compound; space group; theory; result
B2 CoSi; -; r2SCAN; "largest site-resolved magnetic moment 0.97 μB; J_s 0.51 T; magnitude of the spin polarization at the Fermi level 41 %; energy gain of the FM state over the most stable alternative spin configuration 61 meV per magnetic atom"
NaMn2AlO4; I-42m; r2SCAN; "largest site-resolved magnetic moment 3.94 μB; J_s 0.00 T; energy gain of the FM state over the most stable alternative spin configuration -116 meV per magnetic atom"